Simulation summary

Q: What does r2SCAN give for intermetallic Sr₂Rh₂Sn (space group Fdd2)?
A: The density is 6.63 g/cm³.

Q: What does r2SCAN give for Pr₂Co₇B₃ (praseodymium cobalt boride) (space group P6/mmm)?
A: The density is 8.32 g/cm³.

Task: estimate the r2SCAN+U+rVV10 result for NiPtF₂ (nickel platinum fluoride) (space group R3̄m) (remark: elastically unstable).
Answer: density 8.47 g/cm³

Task: estimate the r2SCAN result for Sr₂Zn₂Si₃ (strontium zinc silicide) (space group Cmcm).
Answer: density 4.38 g/cm³

Q: What does r2SCAN give for Sc₂RuSi₂ (scandium ruthenium silicide) (space group P4/mbm)?
A: The density is 4.98 g/cm³.

Q: What does r2SCAN give for intermetallic ZnGa₂Al₂ (space group Ibam)?
A: The density is 4.85 g/cm³.

Q: What does r2SCAN give for Ba₂MgPt₄Sb₃ (barium magnesium platinum antimonide) (space group P4̄m2)?
A: The density is 10.1 g/cm³.

Q: What does r2SCAN give for Ba₂Mg₄InGe₃ (barium magnesium indium germanide) (space group P4̄m2)?
A: The density is 4.55 g/cm³.